First-principles data

| Compound | Symmetry | System | Method | Remark | E_surf [J/m2] | observed |
|---|---|---|---|---|---|---|
| monoclinic Sn4Ge3 | C2/m | (001) face, t_film = 12.3 Å | optB88-vdW | doubtful: it includes the strain energy of another functional's geometry | 0.4 | - |
| hexagonal SnPt | - | (11-20) face, t_film = 8.2 Å | revPBE | doubtful: it includes the strain energy of another functional's geometry | 1.0 | - |
| monoclinic ordered Ga0.75Al0.25Sb | Cm | (010) face, t_film = 10.8 Å | PBE+D4 | doubtful: it includes the strain energy of another functional's geometry | 0.7 | - |
| fcc cobalt metal | - | (111) face, t_film = 8.0 Å | SevenNet-l3i5 (machine-learned potential) | - | 1.9 | Co (Fm-3m): mean surface energy = 1.95 J/m² (solid at melting point) |
| CuCrS2 | R3m | (11-20) surface, 5.2 Å film | DFT-PBEsol | - | 0.8 | - |
| rutile hafnium(IV) oxide | P42/mnm | (110) face, t_film = 3.5 Å | DFT (r2SCAN) | - | 2.3 | - |
| orthorhombic AgPd2Ti | Pmmn | (100) face, t_film = 9.2 Å | MACE-MPA-0 (machine-learned potential) | - | 1.3 | - |
| rhombohedral ordered W0.8Mo0.2 | R-3m | (0001) face, t_film = 13.6 Å | EAM (force field) | - | 3.3 | - |
| PdAl2 | Fm-3m | (311) surface, 7.1 Å film | PET-MAD-S 1.6 (machine-learned potential) | - | 1.7 | - |
| orthorhombic CoW2B2 | Immm | (100) face, t_film = 7.9 Å | DFT-PBEsol | - | 4.3 | - |
| wurtzite magnesium telluride | P63mc | (11-20) face, t_film = 16.0 Å | DFT-PBEsol | - | 0.3 | - |
| rhombohedral Cs2HF | R-3m | (11-20) face, t_film = 6.6 Å | PBEsol+D3(BJ) | doubtful: it includes the strain energy of another functional's geometry | 0.4 | - |